Calculated properties

formula	space group	system	functional	remark	result	experimental value
indium-doped HfO₂, monoclinic P21/c polymorph, 12.5% cation-site substitution, 3.12% of O sites vacant as compensation	-	unstressed, disorder represented by a single Hf₂₈In₄O₆₂ quasirandom cell	DFT-PBEsol	not checked against measurements	⟨ε∞⟩ 4.86	-
gas-phase reaction [LuEt3]2 → 2 LuEt3	-	-	ωB97M-V//PBE0-D3(BJ)	not checked against measurements	dissociation enthalpy (T = 298 K) 225.5 kJ mol⁻¹; Gibbs free energy of reaction at 298 K and 1 bar 170 kJ mol⁻¹; Gibbs free energy of reaction at 500 K and 1 bar 130 kJ mol⁻¹; Gibbs free energy of reaction at 700 K and 1 bar 90 kJ mol⁻¹	-
a-In-Zn-O (cation ratio In:Zn = 1:3)	-	In atom (bonded to 5 O at 2.09 to 2.15 Å), no defects, quench #4	LAK on r²SCAN geometries	such values missed their lab check, which had only other elements; a learned potential made the glass	C_Q(¹¹⁵In) 129 MHz	-
BH₃ on clean CoSi₂(111) with a Si-Co-Si trilayer termination	-	undissociated, 0.91 molecules/nm²	vdW-DF2	not checked against measurements	energy of adsorption from half an isolated B₂H₆ molecule -0.05 eV	-
H atom transfer from adsorbed SiHCH₃ to the Si-terminated (112) surface of tetragonal MoSi₂, leaving SiCH₃*	-	-	rev-vdW-DF2	-	Si-H separation at the saddle point for the dissociating bond 2.39 angstrom; transition-state imaginary-mode wavenumber with immobile slab atoms, sign dropped 128 1/cm; net charge on the adsorbate at the saddle point (Bader partitioning) -0.45 e; ZPVE correction to the forward barrier height -0.05 eV	-
In-doped wurtzite GaN with In on 33.3% of cation sites	-	(0001) film, biaxial strain ε = 0%, one Ga₃₂In₁₆N₄₈ quasirandom cell, lowest-lying unconstrained +P to −P path found, 48 f.u.	HSE06 on r²SCAN+rVV10 geometries	not checked against measurements	ferroelectric switching barrier 101.2 meV per formula unit	-
Y–O bond cleavage by H₃PO₄ in the yttrium silicate cluster model Y(OH)₂(H₂O)-OSi(OH)₃ in aqueous solution	-	extra explicit waters: 3, etchant: 1 M, path: new group binds to the metal first	B3LYP-D4/C-PCM	this method missed its lab check; rough, as its top isn't a saddle; the metal has fewer neighbors than in many solids, so may react far more easily than its film; the metal may hold too few waters; ωB97M-V's barriers on metals are below measured ones; forms with a further bridge, which can be much lower, were left out	Gibbs energy change at 25 °C on going from the structure at the foot of the ωB97M-V barrier to the one at its top 27.1 kJ mol⁻¹	-
a-InGaZnO₄ obtained at a quenching rate of 3 K ps⁻¹	-	O atom (bonded to 1 In, 1 Ga and 2 Zn; 3.71 Å from the defect) at an O vacancy holding one H (charge -1; as H on metal; the missing O was bonded to 1 In, 1 Ga and 2 Zn; nearest metals Zn at 1.6 Å, Zn at 1.9 Å, Ga at 2.2 Å, In at 2.6 Å and Ga at 3.0 Å)	HSE06 on r²SCAN geometries	such values missed their lab check; a learned potential made the glass; metals trap two of the electrons, and in HSE06 such forms are almost never as stable as charge +1	¹⁷O QCC (C_Q) -4.14 MHz	-
gas-phase ion-pair formation e⁻ + BH2(NHtBu) → BH2⁻ + NHtBu⁺ (rearranged) + e⁻	-	-	B2GP-PLYP-D3(BJ)//ωB97X-D3(BJ)	not checked against measurements; a ground state's spin is unsure	thermochemical onset at 0 K 10.56 eV	-
amorphous Si3N4 with 4.3 NH2 and 4.3 NH per nm²	-	reaction N-H* + SiH2(NEt2)2 → N-SiH2(NEt2)* + HNEt2 (SiH2(NEt2)2 = bis(diethylamino)silane), 2.33 nm² cell, gas at 10 Pa	transition-state theory on rev-vdW-DF2//r²SCAN+rVV10	this method missed its lab check on sticking probabilities; its edge-sharing tetrahedra may be unusually reactive; one patch of a glass that a learned potential made; the slab has a lower form	base-10 logarithm of the per-site net rate in s⁻¹ at 150 °C, assuming no competing reactions -9.3; base-10 logarithm of the per-site net rate in s⁻¹ at 250 °C, assuming no competing reactions -8.1; base-10 logarithm of the per-site net rate in s⁻¹ at 350 °C, assuming no competing reactions -7.4; base-10 logarithm of the per-site net rate in s⁻¹ at 450 °C, assuming no competing reactions -6.8	-
GeSi₃	P4̄m2	Nb at the Ge position, atomically ordered alloy	DFT (r2SCAN)	the spin is unsure	no. of unpaired e⁻ (charge +1) 0.0; no. of unpaired e⁻ (charge 0) 1; no. of unpaired e⁻ (charge -1) 2; m_loc(Nb), q = 0, PAW-sphere projection 0.67 μB; m_loc(Nb), q = -1, PAW-sphere projection 1.11 μB	-
deposition of solid Mo from gaseous MoBr₄ and HCHO by MoBr₄ + 2 HCHO → Mo + 2 CO + 4 HBr, with all other species gaseous	-	-	CCSD(T) with measured sublimation enthalpies	-	heat of reaction at 298 K (ΔH) -0.20 eV	-
amorphous HfO2 with 6.7 OH per nm²	-	C atom (bonded to 3 H and Al; 0.3 Å below the adsorbate-free surface's top heavy atom) of intact adsorbed AlMe2(OiPr), coverage 0.84 per nm²	HSE06 ΔSCF on r²SCAN+rVV10 geometries	its lab check passed, but had no case like this; one small patch, and a learned potential made the glass	C 1s binding energy (referenced to the vacuum level of the adsorbate-free surface, calibrated to one measured line) 287.31 eV	-
NH₃/cubic TaN(100) adsorption system (bare surface, distorted)	-	undissociated, 0.65 molecules/nm²	r²SCAN+rVV10	the thin slab distorts; the surface is metastable, as it has a lower form	surface preparation energy (distortion to the adsorption geometry) 0.09 eV; deformation energy of the adsorbate 0.01 eV; adsorbate-surface interaction energy E_int at the adsorbed geometry -1.50 eV; nonlocal correlation contribution to the adsorption energy (dispersion) -0.19 eV; zero-point vibrational energy difference upon adsorption 0.11 eV; top harmonic vibrational wavenumber of the adsorbate 3528 1/cm	-
TiAl₃	I4/mmm	hydrogen trapped by the titanium vacancy, H coordinated by 1 Ti and 3 Al	DFT (r2SCAN)	rough, from a coarse k-mesh	relaxation volume -1.2 Å3	-
an isolated pair of neutral Al and Cl atoms	-	lowest electronic state found, relative to the separate atoms	scalar-relativistic MP2	not checked against measurements	pair potential V(r) at r = 0.125 Å 11140.4 eV; pair potential V(r) at r = 0.15 Å 8161.1 eV; pair potential V(r) at r = 0.2 Å 4739.1 eV; pair potential V(r) at r = 0.25 Å 2978.2 eV; pair potential V(r) at r = 0.3 Å 2006.8 eV; pair potential V(r) at r = 0.35 Å 1438.6 eV	-
pristine Cu(111)	-	C atom (in C5H5; bonded to H and 2 C, and to Cu of the surface; one of 4 alike) of the adsorbed product of the step RuCp2 → Ru(C5H5)* + C5H5*, adsorbed at a surface density of 1.14 × 10¹⁴ per cm²	RPBE ΔSCF on r²SCAN+rVV10 geometries	its lab check passed, but had no case like this; the product may have lower forms	EB(C 1s) (EF = 0, calibrated to one experimental line) 284.13 eV	-
IrSi	Pnma	(011) surface, outer planes as cut: Ir2/Si2/Si2/Ir2 at depths of 0.0/0.8/1.9/2.7 Å, axes: 5.6 × 3.3 × 6.3 Å	rev-vdW-DF2	not checked against measurements	surface energy per unit area 2.7 J/m^2	-
PH₃ on Al/Rh-terminated RhAl(110)	-	-	optB88-vdW//rev-vdW-DF2	the same calculation in rev-vdW-DF2 missed its lab check	adsorbate binding energy (negative = attractive) -1.53 eV	-
W(NtBu)2(NMe2)2 adsorbed on bare Ir(111)	-	coverage 0.63 per nm², intact	r²SCAN+rVV10	-	d_min(W_ads-Ir_surf) 2.61 angstrom; d_min(N_ads-Ir_surf) 2.13 angstrom; largest W-N bond length change upon adsorption 0.254 angstrom; largest C-N bond length change upon adsorption 0.060 angstrom; largest C-H bond length change upon adsorption 0.016 angstrom	-
initially clean Ru(0001) after adsorption of 5.3 H atoms per nm²	-	cell area 0.76 nm²	r²SCAN+rVV10	from a provisional projection	pre-modification mean ICOHP of the Ru-Ru back bonds that survive, at surface Ru that becomes bonded to 1 added H -1.57 eV; ICOHP_avg,after of retained Ru–Ru back bonds for surface Ru coordinated by 1 added H -1.51 eV	-
low-density non-crystalline SiO₂	-	one Ar atom, at one supercell's bottleneck, ringed by 8 Si and 8 O atoms and centred 2.74 Å from the nearest atom of the empty host, with a closest Ar–O contact of 2.90 Å	PBE0-D3(BJ) on r²SCAN+rVV10 geometries	not checked against measurements; the glass is a bond-switching model	gas permeation barrier, taken as the maximum insertion energy along the easiest path through the glass with respect to the free gas 0.04 eV; diffusion barrier (highest point on the lowest-barrier path through the glass, relative to the lowest-energy site) 0.30 eV	-
gaseous MnH(CO)3	-	name: tricarbonylhydridomanganese	ωB97M-V//ωB97X-D3(BJ)	not checked against measurements; a ground state's spin is unsure; spin-contaminated	electron affinity (vertical) 1.10 eV; adiabatic EA 1.46 eV	-
gaseous As(vinyl)	-	name: vinylarsenic	binary-encounter-Bethe (BEB) theory on Hartree-Fock orbitals with an ωB97M-V threshold	not checked against measurements	electron-impact ionization rate constant (Maxwellian EEDF, Te = 2 eV) 4.9e-16 m³/s; electron-impact ionization rate constant (Maxwellian EEDF, Te = 3 eV) 3.2e-15 m³/s; electron-impact ionization rate constant (Maxwellian EEDF, Te = 5 eV) 1.7e-14 m³/s; electron-impact ionization rate constant (Maxwellian EEDF, Te = 10 eV) 7.3e-14 m³/s	-
free-standing (100) slab of monoclinic (P21/c) ZrO₂ with 6 cation layers	-	with 4 adsorbed H₂O per face in a 28 Å² surface unit cell	PBEsol on r²SCAN+rVV10 geometries	not checked against measurements; some molecules are loosely bound and turn easily; sensitive to the arrangement of H	absolute vacuum-level difference between the two surfaces 0.09 eV	-
a-Al₂O₃ functionalized with OH at 7.2 groups/nm²	-	surface Al atom (bonded to 5 O, and to O of the adsorbate; 1.9 Å below the adsorbate-free surface's top heavy atom) beside intact adsorbed acetic acid, adsorbed at a surface density of 0.90 × 10¹⁴ per cm²	r²SCAN ΔSCF on r²SCAN+rVV10 geometries	one small patch, and a learned potential made the glass; the surface is metastable, as it has a lower form	Al 2p3/2 core-level shift with respect to the substrate line 0.70 eV; initial-state contribution to the substrate-referenced aluminum 2p3/2 binding-energy shift 0.53 eV; Al 2p3/2 XPS shift due to final-state effects, measured from the substrate's own peak 0.17 eV	-
amorphous 3:1:1 indium-gallium-zinc oxide	-	In atom (bonded to 6 O at 2.08 to 2.35 Å), no defects, quench #4	r²SCAN with semicore states	such values missed their lab check, which had only other elements; a learned potential made the glass; the sign means little, as η is near 1	C_Q(¹¹⁵In) 208 MHz	-
a-In-Ga-O (cation ratio In:Ga = 2:1)	-	Ga atom (bonded to 6 O at 1.90 to 2.13 Å), no defects, quench #2	HSE06 on r²SCAN geometries	such values missed their lab check; a learned potential made the glass	⁷¹Ga quadrupole coupling C_Q (eQV_zz/h) 9.1 MHz	-
VF₄	P2₁/c	-	rev-vdW-DF2	not checked against measurements; has imaginary modes; open d shells are described poorly without a U	formation enthalpy -2.9 eV/atom	formation enthalpy = -335.4 kcal/mol (298 K)
amorphous 10:1:1 indium-gallium-zinc oxide	-	O atom (neighbours In at 2.12 Å (which has 5 O), In at 2.18 Å (6 O), In at 2.26 Å (6 O); 2.78 Å from the defect) at interstitial H (charge -1; as H on metal; nearest metals In at 1.9 Å, In at 2.3 Å, In at 2.9 Å, Ga at 3.1 Å and Ga at 3.4 Å)	r²SCAN ΔSCF	not checked against measurements; a learned potential made the glass; usually not the lowest form at this charge; without the cell's charged background, about 0.2 eV higher per unit of positive charge	O 1s BE shift vs. mean O BE of the defect-free film -0.43 eV	-
AlI₃ on Al/Co-terminated CoAl(110)	-	-	rev-vdW-DF2	this method missed its lab check; an adsorbate has partly split	adsorbate binding energy (negative = attractive) -3.56 eV; formation energy w.r.t. Al(s) + HI(g) + H₂(g) -6.27 eV	-
Hf₃Ni₂Si₃	Cmcm	r2SCAN-optimized geometry with lattice parameters a < b < c	LAK + Boltzmann transport with a constant mean free path	not checked against measurements	orbital contribution to the transverse MR ratio (3-axis avg., B·λ = 100 T·nm) 1.3 %; orbital contribution to the transverse MR ratio (3-axis avg., B·λ = 1000 T·nm) 23 %; longitudinal orbital magnetoresistance Δρ/ρ at Bℓ = 100 T nm, averaged over three axes 0.55 %; longitudinal orbital magnetoresistance Δρ/ρ at Bℓ = 1000 T nm, averaged over three axes 9.9 %	-